DFT results

As2BaCdSr [Cmc21], -3% (001) biaxial strain | mBJ | computed bandgap energy: 1.32 eV